| Compound | Symmetry | System | Method | Result |
|---|---|---|---|---|
| monoclinic GaP | #12 | -1% biaxial strain in the (11-20) plane | PBEsol | lattice constant a 6.567 Å; lattice constant b 3.850 Å; lattice constant c 6.663 Å |
| orthorhombic Ni2InSb | #31 | - | PBEsol | lattice constant a 3.837 Å; lattice constant b 6.116 Å; lattice constant c 5.469 Å; density 9.160 g/cm³; mean distance to the nearest neighbour 2.561 Å; shortest distance between two atoms 2.514 Å |